Formula  Symmetry  System  Functional  Remark  Result
InMn₂AgTe₄  I-42m  +0.75% biaxial strain in the (001) plane  GGA-PBEsol  -  largest spin moment on one atom 4.103 μB; energy relative to the unstrained cell 0.401 meV/atom; mean in-plane stress, positive in tension 0.278 GPa
Nb₂YGe₂  I4/mmm  on the lattice of YV2Ge2  r²SCAN  doubtful  Drude plasma energy (along c) 3.235 eV
B₄NPAs₂  P-4m2  -  r²SCAN  -  hole mass (harmonic mean over directions) 0.271 m_e
Al₂HgInZn₂  P4mm  -  r²SCAN+D3(BJ)  -  calculated band gap 0.00 eV